DFT results

[r2SCAN-D4/SMD//B3LYP-D4] aqueous cleavage of the Si-N bond of Si(OSi(OH)3)(OH)2-NHSiH3 (a cluster model of nitride with silica on it) by HO2⁻ (keeping its O-O bond), 3 further explicit waters, etchant at 1 mol/L, associative path (remark: this method missed its lab check): free energy of the product complex with respect to the isolated reactants at 25 °C = -47.0 kJ mol⁻¹
[LC-ωPBE-D3(BJ)/SMD//B3LYP-D4] hydrolytic Si–N scission by the acid H₃O⁺(aq) in a Si(NH₂)₃-NH₂ cluster representing silicon nitride, 6 further explicit waters, etchant at 1 mol/L, associative path (remark: this method missed its lab check): free energy of the product complex with respect to the isolated reactants at 25 °C = -157.0 kJ mol⁻¹
[LC-ωPBE-D3(BJ)/SMD//B3LYP-D4] Si–Ge bond cleavage in Si(GeH₃)(OH)₂-GeH₃ (a cluster model of SiGe) by HF₂⁻ in aqueous solution, 6 further explicit waters, etchant at 1 mol/L, associative path (remark: this method missed its lab check): free energy of the product complex with respect to the isolated reactants at 25 °C = -75.6 kJ mol⁻¹
[PBE0-D3(BJ)/SMD//B3LYP-D4] SiGe etching by aqueous OH⁻ plus N(CH₃)₄⁺ (cluster GeH(OH)₂-SiH₃, Ge-Si bond broken), 3 further explicit waters, etchant at 1 mol/L, its parts already together, associative path (remark: this method missed its lab check): free energy of the product complex with respect to the isolated reactants at 25 °C = -13.0 kJ mol⁻¹
[LC-ωPBE-D3(BJ)/SMD//B3LYP-D4] H₃PO₄-assisted SiF₃-NHSi(OH)₃ + H2O reaction (aqueous Si–N cleavage, silicon nitride cluster model), 3 further explicit waters, etchant at 1 mol/L, associative path (remark: this method missed its lab check): free energy of the product complex with respect to the isolated reactants at 25 °C = -43.6 kJ mol⁻¹
[PBE0-D3(BJ)/SMD//B3LYP-D4] H₃O⁺-promoted acid hydrolysis of the B–O bond of the BF₂–OSi(OH)₃ cluster in water (model of borosilicate glass), 3 further explicit waters, etchant at 1 mol/L, associative path (remark: this method missed its lab check): free energy of the product complex with respect to the isolated reactants at 25 °C = 4.4 kJ mol⁻¹
[PBE0-D3(BJ)/SMD//B3LYP-D4] Hf-O bond-breaking reaction in wet etching of Hf silicate by aqueous HF (cluster model Hf(OSiH₃)₂(OH)-OSiH₃), 3 further explicit waters, etchant at 1 mol/L, a path on which the metal first binds the new group (remark: this method missed its lab check; includes the metal's uptake of water; the metal may hold too few waters; forms with a further bridge, which can be much lower, were left out): free energy of the product complex with respect to the isolated reactants at 25 °C = -53.9 kJ mol⁻¹
[PBE0-D3(BJ)/SMD//B3LYP-D4] the aqueous cleavage of the In-O bond of In(OH)2(H2O)-OZn(OH)(H2O)2 (a cluster model of an oxide of In, Ga, Zn or Sn, such as IGZO or ITO) by oxalic acid, 3 further explicit waters, etchant at 1 mol/L, a path on which the metal first binds the new group (remark: this method missed its lab check; a structure keeps a stray imaginary mode; includes the metal's uptake of water; the metal may hold too few waters; forms with a further bridge, which can be much lower, were left out): free energy of the product complex with respect to the isolated reactants at 25 °C = -82.2 kJ mol⁻¹
[ωB97M-V/C-PCM//B3LYP-D4] the aqueous cleavage of the Si-Si bond of SiH3-SiH3 (a cluster model of silicon) by OH⁻, 4 further explicit waters, etchant at 1 mol/L, associative path (remark: this method missed its lab check): free energy of the product complex with respect to the isolated reactants at 25 °C = -81.0 kJ mol⁻¹
[PBE0-D3(BJ)/SMD//B3LYP-D4] Si–Si bond cleavage in the silicon cluster model Si(OH)₃-Si(OH)₃ by HF₂⁻ in aqueous solution, 3 further explicit waters, etchant at 1 mol/L, associative path (remark: this method missed its lab check): free energy of the product complex with respect to the isolated reactants at 25 °C = -127.2 kJ mol⁻¹
[r2SCAN-D4/SMD//B3LYP-D4] water attack on B(OH)₂–OSi(OH)₃ with B–O bond rupture in the aqueous phase (molecular model of borosilicate glass), 6 further explicit waters, in pure water, associative path (remark: this method missed its lab check): free energy of the product complex with respect to the isolated reactants at 25 °C = -0.8 kJ mol⁻¹
[r2SCAN-D4/SMD//B3LYP-D4] aqueous cleavage of the Si-O bond of Si(OH)3-OSO2OH (a cluster model of SiO2 in sulfuric acid) by H3PO4 with H3O⁺, 3 further explicit waters, etchant at 1 mol/L, its parts already together, associative path (remark: this method missed its lab check): free energy of the product complex with respect to the isolated reactants at 25 °C = -16.3 kJ mol⁻¹
[r2SCAN-D4/SMD//B3LYP-D4] aqueous cleavage of the Si-As bond of SiH2(OH)-AsH2 (a cluster model of arsenic-doped silicon) by F⁻ with NH4⁺, 3 further explicit waters, etchant at 1 mol/L, its parts already together, associative path (remark: this method missed its lab check): free energy of the product complex with respect to the isolated reactants at 25 °C = -41.1 kJ mol⁻¹
[LC-ωPBE-D3(BJ)/SMD//B3LYP-D4] NH₃-assisted Si(NH₂)₂F-N(SiH₃)₂ + H2O reaction (aqueous Si–N cleavage, silicon nitride cluster model), 3 further explicit waters, etchant at 1 mol/L, associative path (remark: this method missed its lab check): free energy of the product complex with respect to the isolated reactants at 25 °C = -38.7 kJ mol⁻¹
[ωB97M-V/SMD//B3LYP-D4] aqueous cleavage of the Ge-O bond of Ge(GeH3)3-OH (a cluster model of germanium) by F⁻, 3 further explicit waters, etchant at 1 mol/L, associative path (remark: this method missed its lab check): free energy of the product complex with respect to the isolated reactants at 25 °C = 77.3 kJ mol⁻¹
[r2SCAN-D4/SMD//B3LYP-D4] oxidative attack by aqueous Cl₂ on the Ge–H bond of the Ge model cluster GeH(GeH₃)₂-H, 3 further explicit waters, etchant at 1 mol/L, one-step oxidation (remark: this method missed its lab check): free energy of the product complex with respect to the isolated reactants at 25 °C = -270.4 kJ mol⁻¹
[ωB97M-V/C-PCM//B3LYP-D4] Zr–N bond cleavage in Zr(OH)₃-NHZr(OH)₃ (a cluster model of an oxidized zirconium nitride surface) by HF₂⁻ in aqueous solution, 3 further explicit waters, etchant at 1 mol/L, a path on which the metal first binds the new group (remark: this method missed its lab check; includes the metal's uptake of water; the metal may hold too few waters; forms with a further bridge, which can be much lower, were left out): free energy of the product complex with respect to the isolated reactants at 25 °C = -347.1 kJ mol⁻¹
[PBE0-D3(BJ)/SMD//B3LYP-D4] Si–Ge bond cleavage in Si(OH)₂F-GeH₃ (a cluster model of SiGe) by HF₂⁻ in aqueous solution, 3 further explicit waters, etchant at 1 mol/L, associative path (remark: this method missed its lab check): free energy of the product complex with respect to the isolated reactants at 25 °C = -87.7 kJ mol⁻¹